DFT results

Q: What does PET-OMAD-S (machine-learned potential) give for Ga5P2Sb3 (Imm2)?
A: The G_Hill is 33.22 GPa, the VRH Young's modulus is 83.72 GPa, the Poisson's ratio from the Hill-averaged bulk and shear moduli is 0.260, the empirically predicted hardness HV is 5.016 GPa, the longitudinal wave speed cL in a polycrystal is 4.435 km s⁻¹ and the transverse elastic wave velocity in the polycrystal is 2.525 km s⁻¹.

Q: What does HSE06 give for the Nb_V defect in ZrVAg (P4/nmm) (on 1 of 8 sublattice sites)?
A: The substitution energy E_sub is 0.12 eV.